DFT results

SrPSe<sub>3</sub> in P2<sub>1</sub>/c, #14, sulfur at the selenium position (site 2 of 3), 1-in-24 replacement / r2SCAN / substitutional energy -0.3 eV
ZrP<sub>2</sub>S<sub>6</sub> in P4<sub>2</sub>/m, #84, tin at the phosphorus position, 1-in-8 replacement / PBEsol / substitutional energy 1.7 eV
La<sub>5</sub>Ir<sub>2</sub>O<sub>12</sub> in C2/m, #12, ruthenium at the iridium position, 1-in-4 replacement / PBEsol (remark: doubtful: the cells may be in different spin or electronic states, so their differences needn't come from the stated change) / substitutional energy -0.6 eV
TiAl3-type Pd3In in I4/mmm, Bi substituting for Pd (site 2 of 2), 1 in 24 / PBEsol (remark: doubtful) / substitutional energy 1.1 eV
BaNb<sub>2</sub>O<sub>6</sub> (barium metaniobate) in Pbam, #55, iridium at the niobium position, 1-in-8 replacement / PBEsol / substitutional energy 8.0 eV
stannite copper cadmium tin selenide, tungsten at the copper position, 1-in-8 replacement / r²SCAN+D3(BJ) (remark: doubtful: it includes the strain energy of another functional's geometry) / substitutional energy 3.4 eV
ScCuZnAl in F-43m, #216, yttrium at the scandium position, 1-in-8 replacement / HSE06 (remark: doubtful: it includes the strain energy of another functional's geometry) / substitutional energy 0.1 eV
Cu<sub>2</sub>Al<sub>3</sub> in P-3m1, #164, germanium at the aluminum position (6-fold site), 1-in-18 replacement / r2SCAN / substitutional energy 1.2 eV
Mn<sub>2</sub>CoAl in F-43m, #216, sodium at the manganese position (next to 4 Co and 4 Mn), 1-in-16 replacement / PBEsol (remark: doubtful: the cells may be in different spin or electronic states, so their differences needn't come from the stated change) / substitutional energy 5.7 eV
InGa<sub>2</sub>Al<sub>3</sub>Sb<sub>6</sub> in Cm, #8, silicon at the gallium position (site 2 of 2), 1-in-6 replacement / PET-MAD-S 1.6+D3(BJ) (machine-learned potential) / substitutional energy 0.9 eV
GaAl<sub>3</sub>PAs<sub>3</sub> in Amm2, #38, tin at the arsenic position (next to 4 Al), 1-in-18 replacement / PBEsol (remark: doubtful: it relaxed to a cell whose proportions differ from the given one's by over 8%) / substitutional energy 2.5 eV
Fe<sub>2</sub>NiB<sub>2</sub> in P4/mbm, #127, lithium at the nickel position, 1-in-8 replacement / HSE06 (remark: doubtful: it includes the strain energy of another functional's geometry) / substitutional energy 1.2 eV
Nb in P63/mmc, Mo substituting for Nb (16-fold site), 1 in 36 / r2SCAN / substitutional energy 0.8 eV
V<sub>2</sub>Ru in I4/mmm, #139, iron at the ruthenium position, 1-in-9 replacement / r²SCAN+rVV10 / substitutional energy 1.2 eV
Sc<sub>3</sub>SiC in Pm-3m, #221, arsenic at the silicon position, 1-in-7 replacement / PBEsol / substitutional energy -0.5 eV
SrNiCuZn in R3m, #160, lithium at the zinc position, 1-in-8 replacement / vdW-DF2 (remark: doubtful: it includes the strain energy of another functional's geometry) / substitutional energy 0.2 eV